DFT results

cubic barium ruthenate; MACE-MPA-0 (machine-learned potential); formation energy: -1.86 eV/atom
Mn2Ge2Se2TeS (Pm); rVV10 (remark: not the ground state); formation energy: -0.19 eV/atom
tetragonal Ge1 Sb2 Se4 (I4̄m2, No. 119); PBEsol (remark: doubtful: it includes the strain energy of another functional's geometry); formation energy: -0.17 eV/atom
orthorhombic O4 Si1 Sn1 (Cmmm, No. 65); MS2 (remark: doubtful: it includes the strain energy of another functional's geometry); formation energy: -2.07 eV/atom
orthorhombic N3 Sc2 Y1 (Immm, No. 71); r2SCAN (remark: doubtful: it includes the strain energy of another functional's geometry); formation energy: -2.10 eV/atom
hexagonal C1 N2 Tl1 (P6₃/mmc, No. 194); optB88-vdW (remark: doubtful: it includes the strain energy of another functional's geometry); formation energy: 0.30 eV/atom
monoclinic Pt1 S2 Se2 Sn1 (Pm, No. 6); r²SCAN+rVV10 (remark: doubtful: it includes the strain energy of another functional's geometry); formation energy: -0.49 eV/atom
orthorhombic B2 Co1 Fe2 Pt1 (Pma2, No. 28); r²SCAN+rVV10 (remark: doubtful: it includes the strain energy of another functional's geometry); formation energy: -0.16 eV/atom
KNaCoF5 (C2/m); PBE+U; formation energy: -2.65 eV/atom
trigonal Mg1 S1 Se1 Zn1 (P3m1, No. 156); PBEsol; formation energy: -1.00 eV/atom
rhombohedral As1 Br1 Hg2 (R3m, No. 160); LDA; formation energy: -0.18 eV/atom
La8Rh3Co2C12 (C2/m); PBE; formation energy: -0.29 eV/atom
hexagonal Ag1 Pb1 Si1 (P6₃/mmc, No. 194); r2SCAN; formation energy: 0.52 eV/atom
trigonal N2 Sc1 Ti1 (P3m1, No. 156); PBEsol; formation energy: -2.04 eV/atom
monoclinic Fe2 Ni1 Ru1 (P2/m, No. 10); SevenNet-l3i5 (machine-learned potential); formation energy: 0.07 eV/atom
trigonal Al1 N2 Y1 (P3m1, No. 156); PBEsol; formation energy: -1.31 eV/atom